Computed values

Crystal	Functional	Binding energy between the layers [meV/Å²]	Interface spacing [Å]	Interface dipole energy [eV]
vertical SnS₂/PbI₂ heterostructure of monolayers	r2SCAN+rVV10	9.82	3.599	0.044